DFT results

Crystal, Case, Functional, Remark, Result
β-Si3N4(0001) with 6.0 surface NH2 and 6.0 surface NH species per square nanometre, "reaction Hf-N-H* + AlCl3 → Hf-N-AlCl2* + HCl (next cycle's ligand exchange; following N-H* + HfCl4 → N-HfCl3* + HCl and then N-HfCl3* + NH3 → N-HfCl2(NH2)* + HCl and then N-HfCl2(NH2)* + NH3 → N-HfCl(NH2)2* + HCl and then N-HfCl(NH2)2* + NH3 → N-Hf(NH2)3* + HCl; the grafted Hf is bonded to one N and two NH2 of the surface), periodic surface cell, 1.50 nm²", rev-vdW-DF2//r²SCAN+rVV10, r2SCAN+rVV10 missed its lab check on barriers; the saddle may be that of another motion, "activation barrier (from the adsorbed state) 1.11 eV; transition-state energy (relative to the separated reactants) -1.79 eV; reverse barrier (from an intermediate) 0.52 eV; overall barrier (largest rise from any state to a later one, desorption included) 1.51 eV"
a-InGaZnO4 at a low density of 5.53 g/cm³, "O atom (bonded to 1 In, 1 Ga and 1 Zn; 3.41 Å from the defect) at an O vacancy (charge 0; the missing O was bonded to 1 In, 1 Ga and 2 Zn; nearest metals In at 1.9 Å, Zn at 2.0 Å, Zn at 2.2 Å, Ga at 2.3 Å and Zn at 3.6 Å)", DFT (r2SCAN), not checked against measurements; a learned potential made the glass; with the core hole its sign may differ, initial-state O 1s binding-energy shift (relative to its element's mean in the defect-free film) -0.09 eV; initial-state O 1s binding-energy shift (relative to the same atom without the defect) 0.12 eV